Computed values

Formula & Space group & System & Method & Separation of the gallium–nitrogen neighbours most extended by the load when sheared to 0% strain [angstrom] & Separation of the gallium–nitrogen neighbours most extended by the load when sheared to 1.4% strain [angstrom] & Separation of the gallium–nitrogen neighbours most extended by the load when sheared to 3.5% strain [angstrom] & Separation of the gallium–nitrogen neighbours most extended by the load when sheared to 7% strain [angstrom] & Separation of the gallium–nitrogen neighbours most extended by the load when sheared to 10.5% strain [angstrom] & Separation of the gallium–nitrogen neighbours most extended by the load when sheared to 14% strain [angstrom] \\
\hline
gallium mononitride (GaN) & P63mc & ordered alloy with In substituting for 1 of 2 Ga atoms, wurtzite-derived GaInN2 cell in P3m1, no net charge, (0001) planes fully occupied by indium, shear loading along [-12-10] on (10-10), relaxed so that only the applied shear stress remains & DFT (r2SCAN) & 2.029 & 2.035 & 2.044 & 2.061 & 2.077 & 2.091 \\